* Pt2SeS3, sheet: GFN1-xTB (tight binding) (remark: doubtful: the cell and its end members may not have kept one structure) ΔE_mix vs. isostructural 2D PtS2 and 2D PtSe2 -2.764 meV/atom